Task: estimate the LDA result for Na3ClI2 in P-3m1.
Answer: formation enthalpy -1.88 eV/atom

Q: What does optB88-vdW give for trigonal HfC (hafnium carbide) in P3m1?
A: The calculated band gap is 0.00 eV.

Task: estimate the LDA result for monoclinic sodium silver fluoride (Na$_{5}$AgF$_{6}$) in P2/m (uniaxial strain ε = +1.6% along [100]) (remark: doubtful).
Answer: hole eff. mass (directional harmonic avg.) 8.842 m0

Q: What does PBEsol give for tetragonal magnesium zinc oxide (Mg$_{3}$Zn$_{2}$O$_{5}$) in I4/mmm?
A: The formation enthalpy is -2.21 eV/atom.

Q: What does r2SCAN give for monoclinic LaYO$_{3}$ (lanthanum yttrium oxide) in C2/m (biaxially strained by -2% in the (001) plane)?
A: The distance from O to its farthest first-shell neighbor is 2.982 Å and the strain perpendicular to the (001) plane is 1.045 %.

Q: What does LDA give for trigonal MgCd$_{2}$PAs in P3m1?
A: The bulk modulus K is 70 GPa.

Q: What does GFN1-xTB (tight binding) give for a 2D sheet of WS$_{2}$ (tungsten disulfide) (ε$_{biax}$ = -2% in plane)?
A: The E$_{strain}$ is 10.20 meV per atom and the mean normal membrane stress (tension positive) is -2.746 N/m.

Q: What does HSE06@PBE give for hexagonal intermetallic NaBaBi in P$\bar{6}$2m?
A: The calculated lowest direct bandgap is 0.966 eV.